DFT results

With r²SCAN, we obtain for OsAl3 [P63/mmc] a formation energy per atom of -0.5 eV atom⁻¹. Calculations on ThMgSi [I4/mmm, #139] with r²SCAN yield a formation energy per atom of -0.5 eV atom⁻¹.